Formula	Symmetry	Case	Theory	Calculated energy band gap [eV]
K2BaMgP2O8	P-3m1	-1% biaxial strain in the (0001) plane	HSE06@PBE	7.42